At the DFT (r2SCAN) level, Pt substituting for Ta in Ta<sub>2</sub>N (space group P-31m) shows a q<sub>Bader</sub>(Pt) of -0.99 e, a local magnetic moment on Pt of 0 Bohr magnetons, an Ω<sub>rel</sub> of 2.4 Å3, a nearest Pt–N separation of 2.34 Å and a nearest Pt–Ta separation of 2.62 Å.